TaPb2CGe2 [I-4m2]; r2SCAN; formation energy per atom: 0.98 eV atom⁻¹
Hf2NSe [R3m]; AM05 (remark: doubtful: it includes the strain energy of another functional's geometry); formation energy per atom: -1.49 eV atom⁻¹
Sr2MnSeO6 [I4/m]; HSE06 (remark: not the ground state); formation energy per atom: -1.84 eV atom⁻¹
SrCo2Pb2 [I4/mmm]; PBEsol; formation energy per atom: 0.10 eV atom⁻¹
Sr2CoAuP2 [P-6m2]; PBEsol; formation energy per atom: -0.77 eV atom⁻¹
CaMoB4 [P6/mmm]; r2SCAN; formation energy per atom: -0.39 eV atom⁻¹
PtZn3 [P4/mmm]; TPSS; formation energy per atom: -0.26 eV atom⁻¹
NiZnSn2O6 [R3]; r2SCAN; formation energy per atom: -1.62 eV atom⁻¹
MgSe [P42/mnm]; LDA; formation energy per atom: -1.13 eV atom⁻¹; vs lab value: MgSe (phase not stated): formation enthalpy -65.2 kcal/mol (298 K)
Pb5S2Te3 [C2/m]; HSE06; formation energy per atom: -0.49 eV atom⁻¹
CaCdAgIn [F-43m]; PET-OMAD-S (machine-learned potential); formation energy per atom: -0.31 eV atom⁻¹
Cu2GeTe3 [Imm2]; optB88-vdW (remark: doubtful: it includes the strain energy of another functional's geometry); formation energy per atom: -0.07 eV atom⁻¹; vs lab value: Cu2GeTe3 (phase not stated): formation enthalpy -92 kJ/mol (298 K, EMF)
YRh4CuGa2 [P4/mmm]; HSE06 (remark: doubtful: it includes the strain energy of another functional's geometry); formation energy per atom: -0.79 eV atom⁻¹
Ca2HfZr3Ir4 [C222]; PBEsol; formation energy per atom: -0.66 eV atom⁻¹
PdAg2 [P-3m1]; PBEsol; formation energy per atom: -0.04 eV atom⁻¹
RuNi2Al2Ge [I4/mmm]; LDA (remark: doubtful: it includes the strain energy of another functional's geometry); formation energy per atom: -0.53 eV atom⁻¹
TaPtAl [F-43m]; r2SCAN; formation energy per atom: -0.79 eV atom⁻¹
Hf3TiRh4Sb4 [P-43m]; rSCAN; formation energy per atom: -1.02 eV atom⁻¹
Zn2Ge2PAs3 [C2]; r2SCAN+D3(BJ); formation energy per atom: -0.23 eV atom⁻¹
Y4Ti4Sn3Ge [I4mm]; HSE06 (remark: doubtful); formation energy per atom: -0.71 eV atom⁻¹
Ca3AsIBr2 [P4/mmm]; r2SCAN; formation energy per atom: -2.00 eV atom⁻¹
SrCa2LaRu [P4/mmm]; MS-B86bl; formation energy per atom: 0.03 eV atom⁻¹
Ag2HgSiSe3Te [Cm]; HSE06; formation energy per atom: -0.32 eV atom⁻¹
Fe2Co [Cmmm]; WC (remark: doubtful: it includes the strain energy of another functional's geometry); formation energy per atom: -0.05 eV atom⁻¹
V4Cr [R-3m]; HSE06; formation energy per atom: 0.15 eV atom⁻¹
CaAg2O4 [I41/a]; BEEF-vdW; formation energy per atom: -1.01 eV atom⁻¹
ZrTi4C5 [I4/m]; PBEsol; formation energy per atom: -0.87 eV atom⁻¹
HfSi2S6 [P-31m]; r2SCAN+rVV10; formation energy per atom: -1.01 eV atom⁻¹
SrAl2S4 [I422]; SG4; formation energy per atom: -1.38 eV atom⁻¹
Sr2CaIn2As4 [C2/m]; HSE06; formation energy per atom: -0.94 eV atom⁻¹
Sr2CaWO6 [C2/m]; HSE06; formation energy per atom: -2.83 eV atom⁻¹
Sr2CaPd3Si6 [C2/m]; LDA; formation energy per atom: -0.67 eV atom⁻¹